intermetallic TaMo$_{4}$ (#87) by DFT-r2SCAN => volume per atom 16.0 Å3/atom
LaZnSbO (#129) by r2SCAN+rVV10 => modulus of rigidity 29 GPa, Young's modulus of elasticity 76 GPa
intermetallic NiPdAl$_{2}$ (#123) by r2SCAN, from the Fermi surface => direction-averaged plasma frequency 7.35 eV
La2MgRuO6 (P21/c) by DFT-r2SCAN => incompressibility 157 GPa
Sb$_{2}$TeS$_{5}$ (101) surface (#59) by r2SCAN+rVV10 => γ$_{surf}$ 0.22 J/m²
InSiS3 (P1) by DFT-r2SCAN => net magnetization 0.00 μB per atom
nickel gallium bismuth phosphide (NiGa$_{15}$Bi$_{8}$P$_{8}$) (#5), (021) surface plane by r2SCAN+rVV10 => γ$_{surf}$ 0.76 J/m²
magnesium gold oxide (MgAuO$_{2}$) (#65) by DFT-r2SCAN => volume per atom 12.0 Å3/atom
Rb4OsO4 (C2/m) by DFT-r2SCAN => incompressibility 31 GPa
MgTiN2 (R-3m) by DFT-HSE06 => volume per atom 9.7 Å3/atom
intermetallic ScZr$_{2}$Ga$_{2}$ (221) surface (#127) by DFT-r2SCAN => E$_{vac}$ − E$_{F}$ 3.86 eV
barium tungsten oxide (Ba$_{2}$WO$_{5}$) (#62), (001) surface plane, atoms: as cut by r2SCAN+rVV10 => ionization energy (IE) calculated with a semilocal XC functional 3.37 eV, semilocal EA 0.12 eV
Cd$_{2}$GeS$_{4}$ (#121) by DFT-r2SCAN => incompressibility 35 GPa
mercury cadmium sulfide (HgCd$_{4}$S$_{5}$) (#160) by r2SCAN+rVV10 => crystallographic density D$_{x}$ 5.35 g cm⁻³, E$_{compound}$ − E$_{competing}$ phases 12 meV per atom, atomisation energy per atom 2.81 eV/atom [expt.: HgCd4S5 (phase not stated): density = 5.492 g/cm³ (orthorhombic, calculated from X-ray cell)]
zinc blende BePo (#216), compare: elements by RPBE => V$_{0}$ (RPBE) 26.25 Å3/atom, ΔE$_{f}$ (RPBE) -0.050 eV/atom
cobalt palladium silicide (CoPdSi) (#62) by DFT-r2SCAN => ΔE$_{f}$ -0.45 eV/atom